Simulation summary

compound & space group & case & theory & remark & result \\
\hline
amorphous In-Ga oxide (In:Ga = 1:5) & - & O atom (bonded to 1 In and 2 Ga; 3.33 Å from the defect) at an O vacancy (charge +2; the missing O was bonded to 1 In and 2 Ga; nearest metals In at 1.9 Å, Ga at 2.0 Å, Ga at 2.6 Å, Ga at 2.7 Å and In at 3.3 Å) & DFT-r2SCAN & not checked against measurements; a learned potential made the glass; includes a lasting rearrangement of the glass; without the cell's charged background, about 0.2 eV higher per unit of positive charge; with the core hole its sign may differ & initial-state chemical shift of the O 1s binding energy from its mean in the defect-free film -0.08 eV; defect-induced initial-state shift in the O 1s binding energy of the same atom 0.17 eV \\
a Si vacancy with added H near the interface of SiO2 on the polar faces of 4H-SiC & - & 0.7 Å into the 4H-SiC from interface 1, the Si face, (0001), of 4H-SiC against SiO2 & DFT-HSE06 & one site in one model; the defect moves or rebonds away from this site; includes a wider rearrangement of the stack; not checked against measurements & H binding energy, interstitial reference 7.0 Å into the 4H-SiC (positive = bound), EF at the 4H-SiC midgap 2.63 eV \\
one S atom on free-standing monolayer 1H-WS2 with one S vacancy in the upper face & - & - & HSE06-D3(BJ) on r2SCAN+rVV10 geometries & barely checked against measurements & binding energy at the most stable site (relative to the free atom, positive if bound) 6.59 eV; ΔE vs a pristine-sheet adatom (deepest site) -4.66 eV \\
orthorhombic antipolar Hf0.75Zr0.25O2 (space group No. 61, Pbca) containing germanium on 6.25% of its cation sites & - & zero pressure, one Hf23Zr7Ge2O64 SQS & HSE06 on r2SCAN+rVV10 geometries & not checked against measurements & energy referenced to the polar Pca21 structure 18.4 meV per formula unit \\
amorphous In-Zn-O with In:Zn = 1:1 & - & H atom (neighbours In at 1.91 Å (which has 5 O), In at 1.99 Å (5 O); nearest O at 2.70 and 2.75 Å) at an O vacancy holding two H (charge +2; as one H on metal and a hydroxyl; the missing O was bonded to 3 In; nearest metals In at 1.9 Å, In at 2.3 Å, In at 2.7 Å, Zn at 3.3 Å and Zn at 3.4 Å) & LAK on r2SCAN geometries & such values missed their lab check, which had only other elements; a learned potential made the glass; includes a lasting rearrangement of the glass & electric quadrupole coupling constant C_Q of the ²H nucleus 0.062 MHz; electric-field-gradient (EFG) asymmetry η 0.06 \\
O vacancy plus F close to the interface between monoclinic-phase HfO2(001) and amorphous SiO2 & - & 2.0 Å deep in a-SiO2, measured from interface 1 & DFT-HSE06 & one site in one model; shallow levels aren't counted & lowest-formation-energy charge state at the VBM of monoclinic HfO2 1 e; stable charge state at EF = E_CBM of monoclinic HfO2 -1 e \\
bixbyite indium sesquioxide & Ia-3 & substitutional beryllium impurity at the indium site (Be_In), charge +1, spin 1, on the In site with 6 O at a mean 2.19 Å, about C1 symmetry, nucleus: O with 4 In at 2.16 to 2.29 Å, 2.62 Å from the atom with the most spin & DFT-HSE06 & a lower, rearranged state exists & PAW-sphere p spin population of the atom 0.089 electrons \\
oxidative addition of SiH2Cl2 to Rh(C2H4)2(acac) in the gas phase, giving Rh(SiH2Cl)(C2H4)2(acac)Cl & - & acac: acetylacetonate & PW6B95-D3(BJ)//ωB97X-D3(BJ) & the same calculation in ωB97M-V missed its lab check on transition metals' reaction enthalpies & molar reaction enthalpy ΔrH at T = 298 K 14.2 kJ mol⁻¹ \\
clean (110) surface of InAs & - & reaction Te (adatom) + As (top layer) → Te (top layer) + As (adatom) (incorporation of an adatom), surface cell area 1.57 nm² & ωB97M-V//r2SCAN+rVV10 & not checked against measurements & incorporation energy (negative if favourable) 0.14 eV \\
gas-phase reaction [In(OMe)]2 → 2 In(OMe) & - & - & a collision-limit estimate on CCSD(T)//PBE0-D3(BJ) & not checked against measurements & upper-limit estimate of log10(k∞ / s⁻¹) at T = 200 °C 0.8 \\
amorphous InGaZn4O7 with an amorphous Al2O3 overlayer & - & Zn atom (bonded to 3 O at 1.97 to 2.08 Å and 1 Zn at 2.51 Å; 1.7 Å from the defect's centre; 2.2 Å into the amorphous InGaZn4O7 from the interface) at an O vacancy (charge 0; 1.4 Å into the amorphous InGaZn4O7 from the interface) in a stack & r2SCAN ΔSCF on HSE06 geometries & atoms' shifts narrowly missed their lab check; one small model of the interface & Zn 2p core-level shift (CLS) referenced to the same atom in the defect-free cell 0.00 eV \\
gaseous Ti(SiMe3)(OMe)3 & - & name: trimethoxo(trimethylsilyl)titanium & binary-encounter-Bethe (BEB) theory on Hartree-Fock orbitals with an ωB97M-V threshold & not checked against measurements & Maxwellian electron-impact ionization rate coefficient at Te = 2 eV 7.8e-16 m³/s; Maxwellian electron-impact ionization rate coefficient at Te = 3 eV 5.5e-15 m³/s; Maxwellian electron-impact ionization rate coefficient at Te = 5 eV 3.4e-14 m³/s; Maxwellian electron-impact ionization rate coefficient at Te = 10 eV 1.8e-13 m³/s \\
protonolysis reaction Pt(CH3)F(CO)2(g) + HF(g) → PtF2(CO)2(g) + CH4(g) & - & - & ωB97X-D3(BJ) & - & reaction entropy change ΔS at 298 K and a pressure of 1 bar -16.3 J/(mol K); zero-point energy correction to the reaction enthalpy 4.0 kJ mol⁻¹ \\
Re diffusion along the bcc Mo Σ5[001](210) STGB & - & - & DFT-PBEsol & the same calculation in r2SCAN missed its lab check; may depend on the cell's width & energy of the Re–vacancy complex on Mo sites above the most stable Re configuration there 0.56 eV \\
H-terminated Ge(111) (one H per surface Ge atom) & - & etch step (*Ge)3GeBr + HBr(g) → (*Ge)2GeBr2 + *GeH (HBr breaking the Ge-Ge back bond), 1.25 nm² supercell & transition-state theory on r2SCAN+rVV10 & this method missed its lab check on barriers & decadic logarithm of the barrier-crossing frequency per vacant site in s⁻¹ from the gas at 1 Torr and 25 °C -25.8; decadic logarithm of the barrier-crossing frequency per vacant site in s⁻¹ from the gas at 1 Torr and 250 °C -13.5; decadic logarithm of the barrier-crossing frequency per vacant site in s⁻¹ from the gas at 1 Torr and 600 °C -6.8; log10 of the rate constant in s⁻¹ for passage from the adsorbed state through the TS at 25 °C -19.4; log10 of the rate constant in s⁻¹ for passage from the adsorbed state through the TS at 250 °C -5.8 \\
reaction Ni(dmap)2* → Ni(dmap)* + dmap* on Al/Ni-terminated NiAl(110) precovered with 11.0 H per nm² & - & 1.64 nm² cell, dmap: 1-dimethylamino-2-propoxide & harmonic transition-state theory on optB88-vdW//rev-vdW-DF2 & the same calculation in rev-vdW-DF2 missed its lab check on clean surfaces' barriers; the barrier may be far too high, as the path may not begin at the reactant's lowest pose; the saddle has no imaginary mode on a rigid slab; the surface itself rearranges; a lower path may have been missed; DFT didn't follow the whole path; may be too fast, as any rise to the separated fragments isn't counted & log10(kf/s⁻¹) at 200 °C 5.6; log10(kf/s⁻¹) at 300 °C 6.8; log10(kf/s⁻¹) at 400 °C 7.7 \\